Si(001)-(2×1)-Cl surface, reaction Ge2H6(g) + Cl* → GeH3* + GeH3Cl(g) (exchange with a surface group; the two bonds swap partners) at a surface Si atom, 2.36 nm² cell | RPBE//r²SCAN+rVV10 (remark: not checked against measurements; other bonds change too; the product isn't quite the equation's) | reverse barrier height with respect to the products in their adsorbed state 0.60 eV
α-cristobalite SiO2(101) with 4.9 single silanols per nm², etch step (*CH2)(*O)2SiF + CH3F(g) → (*O)2SiF2 + *CH2(CH3) (CH3F breaking the Si-C back bond; CH2 in place of one of the site's O neighbours), 1.63 nm² cell | r²SCAN+rVV10 (remark: this method missed its lab check on barriers; the product probably lies well above its usual form) | energy barrier for the back reaction 3.91 eV